First-principles data

Task: estimate the r2SCAN meta-GGA result for Ru2Cu2Zn3Cd (Fmmm, no. 69) ((001) in-plane biaxial strain of -1%).
Answer: cell parameter a 6.711 angstrom, b lattice parameter 7.824 angstrom, unit cell dimension c 8.264 angstrom, theoretical density 9.764 g/cm³, average nearest-neighbor distance 2.577 angstrom and minimum first-shell coordination distance d_min of Zn 2.577 angstrom

Q: What does r2SCAN meta-GGA give for SrB2PtO6 (R-3) (+3% biaxial strain in the (11-20) plane)?
A: The atomic volume is 11.9 Å³/atom.

Q: What does r²SCANh give for CdInPTe (R3m, no. 160)?
A: The calculated energy band gap is 0.68 eV.

Task: estimate the DFT-LDA result for TaWO4 (P-42_1m, no. 113).
Answer: atomic volume 11.2 Å³/atom

Q: What does r²SCAN+D4 give for Ag2ZnCl4 (I-4, no. 82)?
A: The mean electronic dielectric constant ε∞ is 3.327, the directionally averaged long-wavelength refractive index is 1.824 and the birefringence (ne − no) is -0.041.

Task: estimate the HSE06 hybrid DFT result for Mg3Y2La (P4/mmm).
Answer: second-order elastic constant C33 50.13 GPa, second-order elastic constant C44 35.39 GPa and Hill-averaged Poisson ratio 0.286

Q: What does PET-MAD-S 1.6 (machine-learned potential) give for Nb5Ge (Cmmm, no. 65)?
A: The atomic volume is 17.5 Å³/atom.

Q: What does r²SCAN0 give for SnHf2SiO8 (Cmmm) (on the lattice of SnGe2SiO8)?
A: The calculated energy band gap is 5.36 eV.

Task: estimate the SevenNet-0 (machine-learned potential) result for ZnBiTe (Pmn2_1, no. 31) (remark: doubtful: it relaxed to a cell whose proportions differ from the given one's by over 8%).
Answer: ΔEf -0.08 eV/atom

Task: estimate the PET-OMat-S+D3(BJ) (machine-learned potential) result for ordered SrSe0.8Te0.2 (Immm, no. 71).
Answer: ΔEf -2.03 eV/atom

Q: What does rVV10 give for lanthanum dibromide (R3m, no. 160) ((0001) in-plane biaxial strain of -1.2%)?
A: The average band velocity magnitude at EF is 1.098 10⁵ m/s, the E_strain is 1.454 meV/atom and the direction-averaged in-plane stress σip (positive for tension) is -0.626 GPa.

Q: What does HISS+SOC give for Pb2Cd2S3Se (R-3m, no. 166)?
A: The calculated min. direct gap is 1.270 eV.